β-silver gallium oxide
functional: r2SCAN
remark: By 300 K the gap moves by over half of itself, which is too much for a theory of second order
hole effective mass in the Fröhlich model: 7.6 m_e
electron Fröhlich mass: 0.24 m_e

MgCdTe2 [R3m]
functional: r2SCAN
hole effective mass in the Fröhlich model: 0.63 m_e
electron Fröhlich mass: 0.14 m_e